Simulation summary

DFT (PBEsol) run on a single Co adatom on Ru(0001) with Bi in a quarter of its top layer (remark: the same calculation in r2SCAN+rVV10 missed its lab check on metal adatoms; the clean slab's structure differs between functionals; the added element's arrangement is assumed; one such structure, met by chance) finished: Ead from the free atom, after surface incorporation or rearrangement = -6.758 eV